Computed values

Task: estimate the r2SCAN+rVV10 result for a dilute Sr solute in TlEuS2 in R-3m (remark: it replaces Tl; with a chemical potential of -0.63 eV for the replaced atom).
Answer: E$_{sol}$ relative to the pure solute element -5.28 eV

Task: estimate the r2SCAN with HSE06 band edges result for magnesium substituting for lanthanum in scheelite-type lanthanum arsenate (at the chemical potential limit most favorable to the defect).
Answer: E$_{form}$ at the VBM (q = +1) 1.99 eV, E$_{form}$ at the VBM (q = 0) 2.83 eV and E$_{form}$ at the VBM (q = -1) 4.25 eV

Q: What does r2SCAN with HSE06 band edges give for tin substituting for antimony in MgTa$_{2}$Ir$_{3}$Sb$_{3}$ in Cc (Wyckoff site 4a, (x, y, z) = (0.25, 0.25, 0.26), atomic chemical potentials minimizing the defect formation energy)?
A: The E$_{form}$ at the VBM (q = 0) is 0.45 eV and the E$_{form}$ at the VBM (q = -1) is 0.49 eV.

Task: estimate the r2SCAN+rVV10 with HSE06 band edges result for lithium substituting for zinc in Sr$_{2}$ZnP$_{2}$ in Cmc2$_{1}$.
Answer: (0/1−) CTL above the VBM 0.02 eV and (0/1−) CTL below the CBM 1.52 eV